Computed values

| Compound | Symmetry | System | Theory | Remark | Result |
|---|---|---|---|---|---|
| GeSn4C | Cm | at 1.5 GPa | LAK | - | theoretical band gap 0.0 eV |
| TiGa | P4/mmm, No. 123 | - | rev-vdW-DF2 | doubtful | density of states within about 0.2 eV of the Fermi energy 0.882 states/eV per atom |
| ordered AlAs$_{0.4}$Sb$_{0.6}$ | R-3m, No. 166 | -2% (11-20) biaxial strain | GGA-PBEsol | without LO-TO splitting | ω$_{max}$(Γ) 291 1/cm |
| Y2InSi | Amm2 | - | r2SCAN+rVV10 | doubtful: it includes the strain energy of another functional's geometry | ΔH$_f$ -0.8 eV/atom |
| La$_6$MoO$_{12}$ | R-3, No. 148 | +0.75% (10-10) biaxial strain | r²SCAN | - | lowest q = 0 optical phonon frequency ν$_{opt}$ (minus sign if imaginary) 81.55 1/cm; mean electronic dielectric constant ε$_∞$ 4.564; polarization-averaged long-wavelength refractive index 2.136 |
| In2P2S2Te3Se3 | P1 | - | r2SCAN+D4 | doubtful | mean electronic dielectric constant ε$_∞$ 7.062; polarization-averaged long-wavelength refractive index 2.657 |
| CsPdBr$_3$ | C2/m, No. 12 | - | HSE | - | theoretical E$_g$^dir 2.706 eV |
| Cu2CdSiSeTe3 | Cm | - | BEEF-vdW | doubtful: the gap is so narrow that the bands may be inverted | m$_e$* 0.05 mₑ |
| Mg$_2$LaAs$_2$ | P-3m1, No. 164 | - | AM05 | - | volume 24 Å³/atom |
| Ca$_2$PF | Pmmn, No. 59 | +3% (001) biaxial strain | r2SCANh | - | theoretical band gap 2.2 eV |
| Ag$_2$CdGeTe$_2$Se$_2$ | C2, No. 5 | +1.5% biaxial (100) strain at constant perpendicular cell length | TASK | - | theoretical band gap 0.6 eV |
| BiOF | P3m1, No. 156 | - | RPA@r2SCAN | - | ΔH$_f$ -1.6 eV/atom |
| CaCo2SiSb | I4mm | - | WC | - | theoretical band gap 0.0 eV |
| IrRhZn4Si2 | P-6m2 | - | GGA-PBEsol | - | elastic stiffness coefficient c$_{33}$ 267.5 GPa; elastic stiffness coefficient c$_{44}$ 55.91 GPa; Poisson's ratio from the Hill-averaged bulk and shear moduli 0.314; v$_L$ (polycrystal) 5.338 km s⁻¹; shear sound speed (polycrystalline) 2.779 km s⁻¹; Debye temperature Θ$_D$ from the average sound velocity 380.6 K |
| ordered Ga$_{0.4}$Al$_{0.6}$As | Cm, No. 8 | uniaxial strain ∥ [100]: -2.4%, transverse dimensions constant | HSE | without LO-TO splitting | ω$_{max}$(Γ) 385 1/cm |
| ordered Mg$_{0.2}$Zn$_{0.8}$Se | I-4m2, No. 119 | -1.5% (001) biaxial strain | r²SCAN | - | lowest q = 0 optical phonon frequency ν$_{opt}$ (minus sign if imaginary) 47.82 1/cm; mean electronic dielectric constant ε$_∞$ 5.891; polarization-averaged long-wavelength refractive index 2.427; birefringence (n$_e$ − n$_o$) -0.005 |